First-principles data

gaseous HfCl4(PH3)⁻, doublet, anion of: tetrachloro(phosphine)hafnium; ωB97X-D3(BJ); minimum Hf–Cl distance between central atom and ligand 2.425 angstrom; longest centre–ligand distance r<sub>max</sub>(Hf–Cl) 2.443 angstrom; d(Hf–P) 2.645 angstrom; smallest ∠(Cl–Hf–Cl) 94 deg; maximum bond angle θ(Cl-Hf-Cl) 154 deg; min ∠Cl-Hf-P 81 deg